compound & space group & case & theory & remark & result \\
\hline
SnPbSi₃Ge₅ & Cm & - & GGA-PBE & - & electronic density of states near the Fermi level (within about 0.4 eV) 0.096 states/eV per atom; mixing energy relative to Sn₂Si₃Ge₅ and Pb₂Si₃Ge₅ in the Cm structure 1.837 meV/atom \\
SnGeSiN₄ & Pm & Sb replacing Ge (Sb_{Ge}) (site 1 of 2), 1 of 4 replaced & GGA-PBE & doubtful & substitutional energy 2.92 eV \\